crystal; symmetry; system; functional; remark; E_form [eV]
HfTi2N3; P-3m1; neutral Ti vacancy, 24-atom cell, from the pure elements; r2SCAN; -; 3.08
ilmenite-type NaNbO3; -; neutral Nb-on-Na antisite, 40 atoms per supercell, pure elements as reference; PBEsol; -; 3.10
As1 Ga1 In1 P1; R3m; neutral Ga interstitial, 28 atoms per supercell, pure elements as reference; PBE; doubtful: it includes the strain energy of another functional's geometry; 3.13
C15 SrPt2; -; neutral Sr vacancy, 24-atom cell, Pt-rich growth conditions; r2SCAN; -; -0.76
Ge1 Si9; Cm; neutral Ge-on-Si antisite (site 2 of 9), 30-atom cell, Ge-rich growth conditions; r2SCAN; -; 0.03
1T-NiTe2; P-3m1; neutral Ni-on-Te antisite, 27-atom cell, Ni-rich growth conditions; PW91; doubtful: it includes the strain energy of another functional's geometry; 2.39
Na3 O3 Sb1; I-43m; neutral Na vacancy, 28 atoms per supercell, pure elements as reference; PBE; doubtful: it includes the strain energy of another functional's geometry; 3.37
Nb1 O10 Ta3; Pm; neutral O vacancy (site 8 of 10), 28 atoms per supercell, pure elements as reference; MACE-MPA-0 (machine-learned potential); -; 5.42
Al1 As2 Ga1; Cm; neutral As vacancy (site 1 of 4), 36 atoms per supercell, pure elements as reference; PET-OMat-S+D3(BJ) (machine-learned potential); -; 3.37
BaTiSi3O9; P-6c2; neutral H interstitial, 28-atom cell, from the pure elements; r2SCAN; -; 1.57
Al1 As4 Ga3; Pm; neutral Li interstitial defect, 32 atoms per supercell, pure elements as reference; PBE; -; 0.19
Ge2 In1 Te5 Y1; P3m1; neutral Ge vacancy (site 1 of 2), 36 atoms per supercell, pure elements as reference; PET-OMat-S (machine-learned potential); doubtful: it includes the strain energy of another functional's geometry; 0.53
Si7C; P-43m; neutral C vacancy, 32-atom cell, Si-rich; r2SCAN; doubtful: it includes the strain energy of another functional's geometry; 3.71
Fe1 O4 Ta1; P2_1/c; neutral Ta vacancy, 36 atoms per supercell, pure elements as reference; PBE; -; 10.86
Ge2 Hf1 O8 Zr1; I-4; neutral O vacancy (site 2 of 2), 24 atoms per supercell, pure elements as reference; rev-vdW-DF2; doubtful: it includes the strain energy of another functional's geometry; 3.94
Mg1 O4 Ti2; I4_1/amd; neutral Ti vacancy, 28 atoms per supercell, pure elements as reference; PET-OMAD-S (machine-learned potential); -; 1.82